First-principles data

formula, case, method, remark, chemical shift of the O K absorption edge onset vs. the same atom with the defect absent [eV], O K-edge absorption centroid shift relative to the same atom without the defect [eV]
amorphous InGaZnO4 (a-InGaZnO4), "O atom (neighbours Ga at 1.89 Å (which has 4 O), Zn at 1.95 Å (4 O), In at 2.30 Å (6 O), In at 2.50 Å (5 O); 3.98 Å from the defect) at an O vacancy (charge +2; the missing O was bonded to 3 In and 1 Zn; nearest metals In at 2.1 Å, Zn at 2.2 Å, In at 2.4 Å, In at 2.9 Å and Ga at 3.0 Å)", LAK with a full core hole on r2SCAN geometries, such values missed their lab check; a learned potential made the glass, -0.73, -0.37